When an O atom (neighbours Zn at 1.86 Å (which has 2 O), Zn at 1.92 Å (4 O), Zn at 1.92 Å (4 O); 3.04 Å from the defect) at an O vacancy holding one H (charge 0; as H on metal; the missing O was bonded to 1 Ga and 3 Zn; nearest metals Zn at 1.6 Å, Ga at 1.9 Å, Zn at 2.3 Å, Zn at 2.3 Å and Ga at 3.2 Å) in gallium zinc oxide (amorphous, 1 Ga per 5 Zn) is calculated with HSE06 on r2SCAN geometries (remark: not checked against measurements; a learned potential made the glass; it may ionize in a larger cell; this form is never the stable one in HSE06), the ¹⁷O Fermi contact term is -54.3 MHz, the principal value of A(¹⁷O) with the smallest magnitude is -46.6 MHz, the principal value of A(¹⁷O) with the second-largest magnitude is -46.8 MHz and the oxygen-17 principal hyperfine parameter A of largest magnitude is -69.7 MHz.
We ran PBEsol on HSE06 geometries on Re_Al in AlN (charge -1, spin 5/2, about C3v symmetry, nucleus: Al with 4 N at 1.85 to 1.90 Å, 3.02 Å from the atom with the most spin, mean of 9 alike) (remark: the isotropic part lacks core polarization) and found that its a_iso(²⁷Al) is 4.76 MHz and its ²⁷Al anisotropic hyperfine constant b (A∥ = a + 2b) is -0.45 MHz.
When the reaction Al(N(CH3)2)3* → Al(N(CH3)2)2* + N(CH3)2* on Al/Ni-terminated NiAl(110) precovered with 3.0 (Cp) per nm² (1.64 nm² surface supercell) is calculated with rev-vdW-DF2 (remark: this method missed its lab check on clean surfaces' barriers; the layer rearranges into a higher form than its reference, and a lower one may exist), the Ea from the adsorbed reactant is 1.14 eV and the apparent activation barrier, referenced to the gas-phase reactant is 0.32 eV.
When the etch step (*O)SiF3 + HF(g) + MeOH(g) → *OH + CH3OH(g) + SiF4(g) (HF breaking the last Si-O back bond, with MeOH as the proton's relay; once the site has reacted with 2 HF) on amorphous SiO₂ slab terminated with OH at an areal density of 4.1 nm⁻² (reaction site: Si, initial bonds to F: 1.56, 1.57 and 1.57 Å, to O: 1.60 Å, bond broken: 1.60 Å, cell area: 1.45 nm²) is calculated with HSE06-D3(BJ)//r2SCAN+rVV10 with a ωB97M-V cluster correction (remark: r2SCAN+rVV10 missed its lab check on barriers; a higher saddle may lie on the way; a lower path may exist; one patch of a glass that a learned potential made; one site of one small amorphous model; the saddle covers only a later part of the step; the surface is metastable, as it has a lower form), the E_act (measured from the beginning of the reaction pathway) is 0.91 eV and the ΔE‡ measured from the separated reactants is -0.43 eV.
We ran hybrid DFT (HSE06) on the In_Si-Coᵢ associate in Si (charge 0, spin 1, about C3v symmetry, nucleus: Si with 4 Si at 2.36 to 2.39 Å and 1 Co at 2.73 Å, 2.73 Å from the atom with the most spin, mean of 3 alike) (remark: the isotropic part lacks core polarization) and found that its ²⁹Si isotropic hf coupling (Axx + Ayy + Azz)/3 is -7.75 MHz and its ²⁹Si anisotropic hyperfine parameter b (with A∥ = a + 2b) is 0.59 MHz.
We ran DFT (r2SCAN) on a Ga atom (bonded to 4 O; 3.24 Å from the defect) at interstitial H (charge +1; as a hydroxyl; nearest metals Zn at 2.3 Å, Zn at 2.5 Å, Zn at 2.8 Å, Ga at 3.1 Å and Zn at 3.1 Å) in a-InGaZnO (In:Ga:Zn = 3:1:2) (remark: such values missed their lab check; a learned potential made the glass) and found that its ⁷¹Ga quadrupolar coupling constant C_Q is 22.3 MHz and its EFG asymmetry parameter η is 0.33.
We ran HISS on a Ga DB backed by three N atoms near the Al₀.₂₅Ga₀.₇₅N(0001)/Al₂O₃ interface (0.9 Å into the Al0.25Ga0.75N from interface 1, the Ga face, (0001), of Al0.25Ga0.75N against Al2O3, total charge 0, reaction: among the atoms of Ga-F + H2O, a step that breaks Ga-F, O-Al, Al-F and O-H and forms O-H, Al-O and Al-F) (remark: one path at one site in one model; not checked against measurements) and found that its E_final − [E(isolated neutral passivated site) + E(H₂O, gas)] is 0.37 eV.
We ran binary-encounter-Bethe (BEB) theory on G0W0 levels//ωB97X-D3(BJ) on gaseous Ge(OEt)4 (name: tetraethoxygermane) (remark: not checked against measurements) and found that its kiz (Maxwellian, Te = 2 eV) is 5.1e-16 m³/s, its kiz (Maxwellian, Te = 3 eV) is 4.9e-15 m³/s, its kiz (Maxwellian, Te = 5 eV) is 3.7e-14 m³/s and its kiz (Maxwellian, Te = 10 eV) is 2.1e-13 m³/s.
We ran optB86b-vdW on r2SCAN geometries on platinum diffusing by the vacancy mechanism in WC (space group P6̄m2) (substituting for W, as a complex with a vacant W site) (remark: not checked against measurements) and found that its solute–vacancy binding enthalpy at 0 K (positive when the pair is bound) is 0.94 eV.
When an added hydrogen atom in amorphous Ru₇₂B₂₈ (single supercell, highest TS on the easiest percolation path, d(Ru) = 1.69, 1.70, 1.78 Å, w/o ZPE) is calculated with PBEsol on rescaled r2SCAN geometries (remark: the same calculation in r2SCAN missed its lab check on diffusion barriers; for H in metallic glasses such barriers are mostly above the measured ones; a learned potential made the glass), the per-atom activation energy of the permeation coefficient with H₂ gas as the reference state is 0.60 eV and the activation energy for diffusion is 0.90 eV.
When gaseous Cu(S2CNMe2)2 (corresponding to the crystal of space group C2/c with a primitive cell of 4 formula units) is calculated with rev-vdW-DF2, the lowest harmonic vibrational frequency is 11 1/cm.
When the gas-phase protolysis PtCl2(CO)2 + CH3C(O)OH → Pt(CH3C(O)O)Cl(CO)2 + HCl is calculated with ωB97X-D3(BJ), the length of the first reactant's platinum–chlorine bond undergoing reaction is 2.28 Å, the Mayer bond order in reactant 1 of the Pt–Cl bond involved in the reaction is 0.81, the Pt Hirshfeld charge (first reactant) is 0.33 e, the reacting H-O bond distance in reactant 2 is 0.97 Å and the Mayer bond order of the reacting H-O bond in the second reactant is 0.95.